Computed values

- SrZnPH (P4/nmm): r2SCAN r²SCAN minimum phonon wavenumber (q = 0 optical modes and cell-doubling modes) 50 cm-1
- AgCdI$_3$ (Cc), element: Ag: r2SCAN r²SCAN minimum phonon wavenumber (q = 0 optical modes and cell-doubling modes) 17 cm-1
- AgCdBr3 (R3c), element: Ag: r2SCAN r²SCAN minimum phonon wavenumber (q = 0 optical modes and cell-doubling modes) 25 cm-1